DFT results

| crystal | case | theory | remark | result |
|---|---|---|---|---|
| unsupported (111) nanosheet comprising 5 cationic layers of orthorhombic Pca21-HfO2 | polar axis c, with 4 × (O replaced by NH) on each face per 45 Å² cell | r2SCAN+rVV10 | not checked against measurements | ECN of cation layer 1 from the P+ surface 5.7; ECN of cation layer 2 from the P+ surface 6.7; ECN of cation layer 3 from the P+ surface 6.6; ECN of cation layer 4 from the P+ surface 6.6; ECN of cation layer 5 from the P+ surface 5.9 |
| freestanding (100)-oriented brookite (Pbca) TiO2 film 6 cation layers thick | indexed on a 9.2 × 5.4 × 5.1 Å cell, with 1 H2O taken up on each face per 28 Å² cell | r2SCAN+rVV10 | not checked against measurements | mean effective coordination number CN_eff for cation plane 1 from the top surface and its counterpart from the bottom surface 4.8; mean effective coordination number CN_eff for cation plane 2 from the top surface and its counterpart from the bottom surface 5.9; mean effective coordination number CN_eff for cation plane 3 from the top surface and its counterpart from the bottom surface 5.8 |
| unsupported (011) nanosheet comprising 8 cationic layers of orthorhombic Pca21-Hf0.5Zr0.5O2 | polar axis c, Hf and Zr in alternate planes, at -3% biaxial strain, with 1 × (OH⁻ added on the positive face and H⁺ added on the negative face) per 35 Å² cell | r2SCAN+rVV10 | not checked against measurements | ECN of cation layer 1 from the P+ surface 5.6; ECN of cation layer 2 from the P+ surface 6.4; ECN of cation layer 3 from the P+ surface 6.8; ECN of cation layer 4 from the P+ surface 6.7; ECN of cation layer 5 from the P+ surface 6.7; ECN of cation layer 6 from the P+ surface 6.5 |
| freestanding (100)-oriented antipolar Pbca ZrO2 thin film with a thickness of 6 cation layers | indexed on a 10.1 × 5.3 × 5.1 Å cell, with 2 × (O replaced by 2 F) on each face per 27 Å² cell | r2SCAN+rVV10 | not checked against measurements | mean effective coordination number CN_eff for cation plane 1 from the top surface and its counterpart from the bottom surface 6.6; mean effective coordination number CN_eff for cation plane 2 from the top surface and its counterpart from the bottom surface 6.5; mean effective coordination number CN_eff for cation plane 3 from the top surface and its counterpart from the bottom surface 6.8 |
| freestanding Al2O3 thin film with (100) surfaces and 6 cation layers derived from the bulk θ structure (C2/m) | indexed on a 11.8 × 2.9 × 5.6 Å cell, 2×1 cell, with 2 NH3 taken up on each face per 33 Å² cell | r2SCAN+rVV10 | not checked against measurements | mean effective coordination number CN_eff for cation plane 1 from the top surface and its counterpart from the bottom surface 4.7; mean effective coordination number CN_eff for cation plane 2 from the top surface and its counterpart from the bottom surface 4.9; mean effective coordination number CN_eff for cation plane 3 from the top surface and its counterpart from the bottom surface 4.9 |
| unsupported w-ZnO(11-20) film (P6_3mc, 6 cation layers) | bare | r2SCAN+rVV10 | not checked against measurements | mean effective coordination number CN_eff for cation plane 1 from the top surface and its counterpart from the bottom surface 3.0; mean effective coordination number CN_eff for cation plane 2 from the top surface and its counterpart from the bottom surface 4.0; mean effective coordination number CN_eff for cation plane 3 from the top surface and its counterpart from the bottom surface 4.0 |
| unsupported w-GaN(11-20) film (P6_3mc, 10 cation layers) | with 3 H2O taken up on each face per 29 Å² cell | r2SCAN+rVV10 | not checked against measurements; some molecules are loosely bound and turn easily; sensitive to the arrangement of H | effective coordination number in cation layer 1, counted from the surface with the higher vacuum level 3.9; effective coordination number in cation layer 2, counted from the surface with the higher vacuum level 4.0; effective coordination number in cation layer 3, counted from the surface with the higher vacuum level 4.0; effective coordination number in cation layer 4, counted from the surface with the higher vacuum level 4.0; effective coordination number in cation layer 5, counted from the surface with the higher vacuum level 4.0; effective coordination number in cation layer 6, counted from the surface with the higher vacuum level 4.0 |
| 8-cation-layer free-standing (100) slab of α-PbO2-structured GeO2 (Pbcn) | indexed on a 4.3 × 5.3 × 4.8 Å cell, bare | r2SCAN+rVV10 | not checked against measurements | mean effective coordination number CN_eff for cation plane 1 from the top surface and its counterpart from the bottom surface 4.8; mean effective coordination number CN_eff for cation plane 2 from the top surface and its counterpart from the bottom surface 5.9; mean effective coordination number CN_eff for cation plane 3 from the top surface and its counterpart from the bottom surface 6.0; mean effective coordination number CN_eff for cation plane 4 from the top surface and its counterpart from the bottom surface 6.0 |